Compound  Space group  Method  Result
(10-1) Nd2NiPtO6 surface  P21/c  r2SCAN meta-GGA  surface energy 1.69 J/m2
YAuGe  P63mc  r2SCAN meta-GGA  bulk modulus 100 GPa
Sr2IrO5  Pnma  r2SCAN meta-GGA  formation energy -2.06 eV/atom
W2SiO6  C2/m  r2SCAN meta-GGA  density 6.83 g/cm³; energy above competing phases 59 meV/atom; cohesive energy 6.53 eV/atom
Y6O8(O2)  C2/m  r2SCAN meta-GGA  volume 13.4 Å³/atom
Nb2OS2  I4/mmm  r²SCAN+rVV10  formation energy -1.39 eV/atom
V3WFe8Ga4  Pm-3m  r2SCAN meta-GGA  density 8.93 g/cm³; energy above competing phases 43 meV/atom; cohesive energy 4.54 eV/atom; states at Fermi level 0.37 per eV per atom
Zn4MnO5  R3m  r²SCAN+U  energy above competing phases 16 meV/atom